Relaxed structures from a DFT study of the gas-phase protolysis RhCl(CO)2 + PH3 → Rh(PH2)(CO)2 + HCl

They can include metastable forms and fragments. Learned potentials proposed many of the starting structures.

A free molecule (2 C, 2 H, 2 O, 1 P and 1 Rh atoms, singlet), relaxed in ωB97X-D3(BJ):
8
pbc="F F F"
Rh 0.364 0.341 0.679
C -0.317 0.296 -0.994
O -0.744 0.289 -2.056
C 0.908 2.226 0.744
O 1.187 3.326 0.689
P -0.191 -1.861 0.803
H -1.548 -2.05 0.44
H 0.34 -2.567 -0.304

The reactants' complex (2 C, 1 Cl, 3 H, 2 O, 1 P and 1 Rh atoms, singlet), relaxed in ωB97X-D3(BJ):
10
pbc="F F F"
Rh 0.187 -0.103 -0.603
C -0.24 1.695 -0.728
O -0.512 2.804 -0.775
C 0.725 -0.272 -2.454
O 1.05 -0.418 -3.529
Cl 0.67 -2.354 -0.253
P -0.365 -0.262 1.617
H 0.681 -0.698 2.446
H -1.352 -1.218 1.904
H -0.845 0.826 2.375
